First-principles data

Ge DB backed by three Ge atoms near the Ge(001)/GeO$_{2}$ interface, 1.5 Å into the Ge from interface 2, total charge -1, reaction: Ge-H + H in a bond of the channel → bare Ge + H2 | r2SCAN meta-GGA (remark: one path at one site in one model; the bonds that change differ from those named; may include a change elsewhere in the stack; an end point may not be fully relaxed; not checked against measurements) | energy of the initial state relative to the neutral dangling bond alone, H2 in the gas and an electron at the conduction edge of Ge: 0.10 eV | energy of the transition state relative to the neutral dangling bond alone, H2 in the gas and an electron at the conduction edge of Ge: 1.32 eV